DFT results

| Formula | Symmetry | Theory | Result |
|---|---|---|---|
| C8H8Br2O2 | P21/c | r2SCAN+rVV10 | dNN(C–H) 1.08 Å; dNN(C–O) 1.35 Å; shortest C–C bond length 1.39 Å; dNN(C–Br) 1.89 Å |
| C₁₇H₁₅BrO₃ | #2 | r2SCAN+rVV10 | density of states effective mass for electrons 14 m0; effective conduction band density of states (300 K) 1.3e+21 per cm³; spacing of the two lowest CBs 0.00 eV; effective mass of holes 9.8 m0; m*_DOS,h 8.2 m0; effective DOS Nv (T = 300 K) 5.9e+20 per cm³ |